With HLE17, we obtain for 1:2 ordered perovskite barium magnesium tantalate an effective mass of electrons of 0.92 m0.
With PBEsol, we obtain for Sc<sub>2</sub>FeAl<sub>4</sub>Ga<sub>2</sub> (I4/mmm) (using the Sc<sub>2</sub>FeAl<sub>4</sub>Si<sub>2</sub> cell parameters) a C<sub>33</sub> of 212.8 GPa, a C<sub>44</sub> of 33.89 GPa, a polycrystalline Poisson's ratio ν (Hill average) of 0.292, a speed of sound (longitudinal, polycrystalline) of 6.411 km/s, an aggregate shear-wave velocity V<sub>S</sub> of 3.474 km/s and a Debye temperature from elastic constants of 455.3 K.
With PBEsol+DMFT, we obtain for sodium manganese dioxide (NaMnO<sub>2</sub>) (P2/c) (uniaxial strain ∥ [001]: +0.75%) a largest persistent d-electron local moment in the paramagnet of 3.889 Bohr magnetons and a max. instantaneous d moment of 3.969 Bohr magnetons.
Calculations on CaCuBi (Pnma) with SOGGA yield an E<sub>f</sub> of -0.47 eV per atom.
Calculations on TiCo<sub>7</sub> (P-6m2) (+1.5% biaxial strain parallel to (0001)) with MEAM (force field) yield a strain energy of 5.499 meV per atom and a mean in-plane stress σ<sub>∥</sub> (positive = tensile) of 4.995 GPa.
Calculations on C<sub>4</sub>H<sub>4</sub>As<sub>8</sub> (P2<sub>1</sub>/c) (under 4 GPa pressure) with PET-OMAD-S+D3(BJ) (machine-learned potential) yield a V/N of 14.2 Å3/atom.
Calculations on silver aluminum sulfide (AgAlS<sub>2</sub>) (Pna2<sub>1</sub>) (uniaxial strain ∥ [001]: +3%) with r2SCAN yield an effective mass of electrons of 0.24 m0.
With PBEsol, we obtain for VCrB<sub>2</sub> (C2/m) a calculated energy band gap of 0.00 eV.